Calculated properties

reaction Ru(CH3CH)Cp(CO)2* → RuCp(CO)2* + CH3CH* on Ru(0001) by r2SCAN+rVV10//rev-vdW-DF2 (remark: this method puts whole depositions too far uphill) -> reaction energy at infinite separation of the adsorbed species -0.93 eV
RhSc₃C₄ (C2/m), r2SCAN structure, axes c < a < b by HSE06 -> average Fermi velocity 4.54 ×10⁵ m/s
model native oxide of W: a-WO₃, 4.1 OH nm⁻², reaction O-H* + MoO2Cl2 → O-MoO2Cl* + HCl at a full inhibitor layer of acetic acid (bound by AcOH + OH* → C2H3O2* + H2O; 3.4 per nm²), 1.46 nm² cell by ωB97M-V//r2SCAN+rVV10 (remark: not checked against measurements; one patch of a glass that a learned potential made) -> reaction energy to the adsorbed products, relative to the separated reactants -0.14 eV, energy of the separated products relative to the separated reactants 0.22 eV
aqueous [Cr(C₆H₅O₇)(H₂O)₃] complex, octahedral, quartet, ligand bound by 1 alcohol O and 2 carboxyl O, protonated at carboxyl O; ligand, in any protonation state: citrate by B3LYP-D4/C-PCM with no outer waters -> bond length from Cr to the ligand's alcohol O 1.891 Å, d_min(Cr–O_carboxyl) 1.938 Å, max r(Cr–O) for bound carboxyl O 1.948 Å, d_min(Cr–OH2) 2.060 Å, longest Cr–OH2 bond length 2.074 Å
amorphous Si3N4 with 4.3 NH2 and 4.3 NH per nm², Br atom (no bond to the surface; accepting 3 H bonds from N) of reacted HBr (split into Br (with no bond to the surface) and H (on N)), coverage 0.86 per nm² by PBEsol ΔSCF on r2SCAN+rVV10 geometries (remark: its lab check passed, but had no case like this; one small patch, and a learned potential made the glass; the surface is metastable, as it has a lower form; other products may be lower) -> binding energy Eb of the bromine 3d5/2 level with respect to the vacuum level of the surface without adsorbates (calibrated to one measured line) 71.49 eV
D022 Ni₃V by HSE06 (remark: not checked against measurements; this method has a lower state, which isn't used) -> product of bulk resistivity and electron mean free path for current along a, with constant mean free path 12.0 ×10⁻¹⁶ Ω m², ρ₀λ product along c (constant mean free path approximation) 13.6 ×10⁻¹⁶ Ω m², product of bulk resistivity and electron mean free path, averaged over current directions, with constant mean free path 12.5 ×10⁻¹⁶ Ω m²
reaction of SiHCl₃ with HN(CH₃)₂ to form SiCl₃N(CH₃)₂ and H₂ in the gas phase by ωB97X-D3(BJ) -> activation entropy at 298 K and 1 bar relative to the separated reactants on the singlet surface -168.9 J/(mol K), vibrational zero-point component of Δ‡H on the singlet PES referenced to the separated reactants -8.1 kJ/mol
a-InGaZnO₄ at a low density of 4.75 g/cm³, In atom (neighbours O at 2.08, 2.15, 2.18, 2.27 and 2.34 Å; H at 1.88 Å; nearest metal Ga at 2.97 Å; 1.88 Å from the defect) at interstitial H (charge -1; as H on metal; nearest metals In at 1.9 Å, In at 2.1 Å, In at 2.8 Å, In at 2.8 Å and Zn at 2.9 Å) by HSE06 ΔSCF on r2SCAN geometries (remark: not checked against measurements; a learned potential made the glass; the structure isn't a minimum in HSE06; usually not the lowest form at this charge; without the cell's charged background, about 0.2 eV higher per unit of positive charge) -> In 3d binding energy relative to the average for indium in the defect-free film 0.02 eV
H₃O⁺-mediated Si–N bond hydrolysis in Si(NH₂)₃–NHBH₂ (SiBN cluster model) in aqueous solution, 3 further explicit waters, etchant at 1 mol/L, associative path by LC-ωPBE-D3(BJ)/SMD//B3LYP-D4 (remark: this method missed its lab check) -> ΔG(INT3, adduct) vs. separated reactants at 25 °C -107.4 kJ/mol, Gibbs energy of the fourth transition state relative to the separated reactants (Si-N breaks and 3 H transfers, 25 °C) 7.1 kJ/mol, G(product complex) − G(separated reactants) at 25 °C -124.7 kJ/mol
the gas-phase dissociative ionization e⁻ + tBuOH → tBu + OH⁺ + 2 e⁻, parent molecule: tert-butanol by B2GP-PLYP-D3(BJ)//ωB97X-D3(BJ) (remark: this method's mean absolute error is over its lab check's limit) -> thermochemical threshold at 0 K 16.87 eV
A-La₂O₃, rhodium substituting for lanthanum by HSE06 -> Rh–O nearest-neighbour bond length for charge 0 1.86 Å, magnitude of the Rh displacement from its lattice site for defect charge 0 1.06 Å, Rh–O nearest-neighbour bond length for charge -1 1.96 Å, magnitude of the Rh displacement from its lattice site for defect charge -1 1.11 Å, Rh–O nearest-neighbour bond length for charge -2 2.06 Å, magnitude of the Rh displacement from its lattice site for defect charge -2 1.25 Å
dissociative ionization of gaseous TaH₂Cl into TaHCl + H⁺ + 2 e⁻ by electron impact by PBE0-D3(BJ)//ωB97X-D3(BJ) (remark: not checked against measurements; a ground state's spin is unsure) -> thermochemical threshold at 0 K 16.76 eV
gas-phase ion-pair formation e⁻ + Si(nPr)Cl2 → SiCl2⁻ + nPr⁺ (rearranged) + e⁻ by PBE0-D3(BJ)//ωB97X-D3(BJ) (remark: not checked against measurements) -> thermochemical threshold at 0 K 7.93 eV
the gas-phase oxidative addition CoCp(CO) + H2 → CoH2Cp(CO) by transition-state theory with Eckart tunneling on r2SCAN-D4//ωB97X-D3(BJ) (remark: the same calculation in ωB97M-V missed its lab check on rates; needs a change of spin, so may be far slower; overstated, as the saddle lies below the reactants; may be far slower at low pressure; a path in another spin may be far faster) -> decadic logarithm of the infinite-pressure rate coefficient in cm³ s⁻¹ molecule⁻¹ for the singlet route at 100 °C -8.8, decadic logarithm of the infinite-pressure rate coefficient in cm³ s⁻¹ molecule⁻¹ for the singlet route at 200 °C -8.8, decadic logarithm of the infinite-pressure rate coefficient in cm³ s⁻¹ molecule⁻¹ for the singlet route at 300 °C -8.8, decadic logarithm of the infinite-pressure rate coefficient in cm³ s⁻¹ molecule⁻¹ for the singlet route at 400 °C -8.9
Se–In pair (neutral atoms, isolated), lowest electronic state found, classical scattering by the repulsive part of the potential, Se striking In at rest, by laboratory energy by scalar-relativistic r2SCAN (remark: not checked against measurements) -> nuclear stopping cross section at 169 eV 380 eV Å², nuclear stopping cross section at 506 eV 734 eV Å², nuclear stopping cross section at 1688 eV 1380 eV Å², nuclear stopping cross section at 5063 eV 2160 eV Å²
non-crystalline In–Ga–Zn oxide with [In]:[Ga]:[Zn] = 1:1:4, H atom (neighbours Zn at 1.64 Å (which has 3 O), Zn at 1.78 Å (4 O); nearest O at 2.73 and 2.73 Å) at an O vacancy holding one H (charge 0; as H on metal; the missing O was bonded to 1 Ga and 2 Zn; nearest metals Ga at 1.8 Å, Zn at 1.9 Å, Zn at 2.1 Å, Zn at 3.2 Å and Zn at 3.2 Å) by HSE06 on r2SCAN geometries (remark: a learned potential made the glass; this form is never the stable one in HSE06) -> s-projected atomic spin population (PAW sphere) 0.018 electrons